| crystal | space group | case | theory | remark | result | measured |
|---|---|---|---|---|---|---|
| WSiC₂(11-20) slab | R3m | t_film = 4.7 Å | PBE | - | γ_surf 1.91 J m-2 | - |
| Pt2GeSi | Pmn21 | (100) surface, 3.6 Å film | WC | - | density of electronic states g(E) within roughly 0.2 eV on either side of the Fermi level 0.533 states/eV per atom | - |
| AgO | P4₂/mmc | neutral O monovacancy (V(O)), 32 atoms/cell | r2SCAN | - | mean outward displacement of first-shell atoms from the defect site -0.216 angstrom; largest displacement of a host atom 0.223 angstrom | - |
| Al₄PAsSb₂ | R3m | neutral As monovacancy (V(As)), 32-atom cell, μi = μi(pure element) | PBEsol+D3 | doubtful: it includes the strain energy of another functional's geometry | E_f 3.84 eV | - |
| Y₂MgC₂ | P-6m2 | In dopant on a Mg site (In(Mg)), on 1 of 7 sublattice sites | PBEsol | doubtful: the average over energy may be far from the value at the Fermi level itself, and can even change the other way | density of electronic states g(E) within roughly 0.4 eV on either side of the Fermi level 0.260 states/eV per atom | - |
| GeBi2Se2Te2 | R3m | sheet, 1 layer | HSE03 | - | calculated band gap 0.64 eV | - |
| VTiO₄ | I-4m2 | - | r2SCAN | - | density of electronic states g(E) within roughly 0.2 eV on either side of the Fermi level 0.546 states/eV per atom; electron spin polarization in an energy window around EF 99.99 %; maximum site-projected spin moment 0.857 μ_B | - |
| Zn₃Mg₂O₅ | R3m | - | PBEsol+D3(BJ) | doubtful: it includes the strain energy of another functional's geometry | formation energy from the elements -2.00 eV atom⁻¹ | - |
| SnGe₂ | P-3m1 | Bi dopant on a Sn site (Bi(Sn)), on 1 of 8 sublattice sites | revTPSS | doubtful: it includes the strain energy of another functional's geometry | substitutional energy 0.66 eV | - |
| GeSi₂N₄(010) slab | P2₁/m | t_film = 5.9 Å | PET-MAD-S 1.6 (machine-learned potential) | - | γ_surf 2.64 J m-2 | - |
| AlGaIn₃As₅(11-20) slab | R3m | t_film = 6.3 Å | PBEsol | - | ionization energy 5.05 eV | - |
| vaesite (NiS₂) | - | - | LDA | doubtful: it includes the strain energy of another functional's geometry | formation energy from the elements -0.50 eV atom⁻¹ | formation enthalpy -131.38 kJ/mol, or -0.45388 eV/atom (cubic, 298.15 K) |